Calculated properties

Q: What does HSE06 give for corundum-type Ga2O3?
A: The d(Ga–O) for the 3 closest O atoms is 1.92 angstrom, the longitudinal force constant ΦL(Ga–O) for the 3 O atoms nearest to Ga is 6.3 eV/Å², the Ga–O distance (4th to 6th nearest O atoms) is 2.08 angstrom and the Ga–O stretching force constant for the 4th to 6th nearest O atoms is 1.1 eV/Å².

Q: What does HSE06 (partly with r2SCAN force constants) + T-matrix and Boltzmann transport give for a boron substitutional on aluminum in AlN (neutral point defects, number density 1·10²⁰ cm⁻³) (remark: the same calculation in r2SCAN missed its lab check)?
A: The mode-averaged phonon-defect scattering rate at 2 THz with only the interatomic force constants (IFCs) perturbed is 0.041 ns⁻¹, the mode-averaged phonon-defect scattering rate at 3 THz with only the interatomic force constants (IFCs) perturbed is 0.28 ns⁻¹, the mode-averaged phonon-defect scattering rate at 4 THz with only the interatomic force constants (IFCs) perturbed is 1.2 ns⁻¹, the mode-averaged phonon-defect scattering rate at 6 THz with only the interatomic force constants (IFCs) perturbed is 8.5 ns⁻¹, the mode-averaged phonon-defect scattering rate at 8 THz with only the interatomic force constants (IFCs) perturbed is 49 ns⁻¹ and the mode-averaged phonon-defect scattering rate at 12 THz with only the interatomic force constants (IFCs) perturbed is 44 ns⁻¹.